Simulation summary

Q: What does PET-OMAD-S (machine-learned potential) give for the neutral titanium vacancy in MgTi2O4 [#141] (28-atom cell, from the pure elements)?
A: The formation energy is 1.82 eV.

Task: estimate the PBEsol result for a neutral nitrogen antisite on the carbon site in Nb2CN [#156] (36-atom cell, from the pure elements).
Answer: formation energy -2.14 eV

Task: estimate the LAK result for a neutral Se interstitial in ScCu3Se3 [R-3] (28-atom cell, from the pure elements) (remark: doubtful: it includes the strain energy of another functional's geometry).
Answer: formation energy 3.38 eV

Q: What does LDA give for a neutral gallium antisite on the yttrium site in Y6AlGaC2 [#225] (30-atom cell, from the pure elements) (remark: doubtful: it includes the strain energy of another functional's geometry)?
A: The formation energy is 2.10 eV.

Q: What does r²SCAN give for the neutral copper vacancy in L11 NiCu (32-atom cell, Cu-rich)?
A: The formation energy is 1.39 eV.

Q: What does PW91 give for the neutral oxygen vacancy in CsInO2 [#194] (32-atom cell, from the pure elements) (remark: doubtful: it includes the strain energy of another functional's geometry)?
A: The formation energy is 4.36 eV.

Task: estimate the rev-vdW-DF2 result for the neutral hydrogen vacancy in H2MnO2 [#12] (30-atom cell, from the pure elements).
Answer: formation energy 0.15 eV

Task: estimate the PBEsol result for a neutral arsenic antisite on the indium site in CuPt-type InGaAs2 (28-atom cell, from the pure elements).
Answer: formation energy 1.55 eV

Experimentally, Ni (fcc, Fm-3m) has a vacancy formation energy of 1.78 eV.
Task: estimate the LDA result for the neutral vacancy in fcc nickel (27-atom cell, from the pure elements).
Answer: formation energy 1.76 eV

Q: What does PBE give for the neutral chromium vacancy (site 3 of 3) in Cr2S3 (chromium(III) sulfide) [#148] (30-atom cell, Cr-rich) (remark: doubtful: it includes the strain energy of another functional's geometry)?
A: The formation energy is 3.41 eV.

Task: estimate the PBE result for the neutral oxygen vacancy (site 1 of 2) in Li2TaNbO6 [#146] (40-atom cell, from the pure elements) (remark: doubtful: it includes the strain energy of another functional's geometry).
Answer: formation energy 6.16 eV

Task: estimate the MACE-MPA-0 (machine-learned potential) result for the neutral aluminum vacancy (site 1 of 3) in InAl3N4 [#156] (32-atom cell, from the pure elements).
Answer: formation energy 8.35 eV

Task: estimate the PBEsol result for a neutral N vacancy in HfZrCN [P4/mmm] (32-atom cell, from the pure elements).
Answer: formation energy 3.79 eV

Q: What does SevenNet-l3i5 (machine-learned potential) give for a neutral F interstitial in Li2Se [Immm] (under +0.5% of biaxial strain in the (110) plane, 24-atom cell, Li-rich)?
A: The formation energy is -2.60 eV.

Task: estimate the PBE result for neutral interstitial lithium in Si3GeO8 [#5] (24-atom cell, from the pure elements).
Answer: formation energy -0.18 eV

Q: What does PBE give for a neutral P vacancy (next to 1 Ga and 3 In) in In2GaAlP4 [R3m] (32-atom cell, from the pure elements)?
A: The formation energy is 2.21 eV.

Task: estimate the rev-vdW-DF2 result for a neutral tungsten antisite on the selenium site (site 5 of 7) in WMo3SSe7 [#156] (36-atom cell, from the pure elements).
Answer: formation energy 5.49 eV

Task: estimate the r²SCAN result for a neutral H interstitial in Al2O3 [R-3] (40-atom cell, O-rich) (remark: doubtful: it includes the strain energy of another functional's geometry).
Answer: formation energy 5.35 eV

Task: estimate the PBE result for the neutral cobalt vacancy in Co4NiAl5 [#83] (30-atom cell, from the pure elements).
Answer: formation energy 0.88 eV

Task: estimate the MS2 result for the neutral aluminum vacancy (site 2 of 2) in ScAl2InO6 [#146] (40-atom cell, from the pure elements) (remark: doubtful: it includes the strain energy of another functional's geometry).
Answer: formation energy 12.16 eV

Task: estimate the PBEsol result for the neutral aluminum vacancy (6-fold site) in AgAl5S8 [#216] (28-atom cell, from the pure elements) (remark: doubtful: it includes the strain energy of another functional's geometry).
Answer: formation energy 5.23 eV

Task: estimate the MACE-MPA-0 (machine-learned potential) result for the neutral aluminum vacancy (site 1 of 7) in WAl4 [#1] (30-atom cell, W-rich).
Answer: formation energy 2.11 eV

Q: What does LDA give for a neutral Se-on-Te antisite (site 1 of 2) in In2TeSe [Pmn21] (32-atom cell, from the pure elements) (remark: doubtful: it includes the strain energy of another functional's geometry)?
A: The formation energy is -0.27 eV.

Task: estimate the PBEsol result for the neutral silicon vacancy (site 2 of 2) in alpha-silicon nitride (28-atom cell, N-rich) (remark: doubtful: it includes the strain energy of another functional's geometry).
Answer: formation energy 9.00 eV

Q: What does PET-OMAD-S (machine-learned potential) give for a neutral Si-on-Li antisite (11-fold site) in Li2Si [R-3m] (24-atom cell, Si-rich)?
A: The formation energy is 0.71 eV.

Task: estimate the MEAM (force field) result for the neutral vacancy (site 2 of 2) in dhcp aluminum [#194] (36-atom cell, from the pure elements).
Answer: formation energy 0.68 eV

Q: What does r²SCAN give for a neutral Se vacancy in Ga2SeS [P63mc] (under -1.5% of biaxial strain in the (0001) plane, 32-atom cell, from the pure elements) (remark: doubtful: it includes the strain energy of another functional's geometry)?
A: The formation energy is 2.70 eV.

Task: estimate the PBEsol result for the neutral oxygen vacancy (site 4 of 6) in MgZn2O3 [#156] (36-atom cell, from the pure elements).
Answer: formation energy 3.83 eV

Task: estimate the r²SCAN result for a neutral sodium antisite on the arsenic site in NaZnAs [#129] (under +2.25% of biaxial strain in the (001) plane, 24-atom cell, from the pure elements) (remark: doubtful: it includes the strain energy of another functional's geometry).
Answer: formation energy 3.28 eV

Q: What does r²SCAN give for the neutral silicon vacancy (next to 4 Si) in GeSi3 [#156] (72-atom cell, Si-rich) (remark: doubtful)?
A: The formation energy is 2.81 eV.

Q: What does PET-OMAD-S (machine-learned potential) give for a neutral titanium antisite on the zirconium site in ZrTiSi2 [#31] (32-atom cell, from the pure elements)?
A: The formation energy is 0.49 eV.

Task: estimate the PBE result for a neutral gallium antisite on the indium site (site 1 of 3) in In3GaAl2N6 [#8] (36-atom cell, from the pure elements).
Answer: formation energy -1.14 eV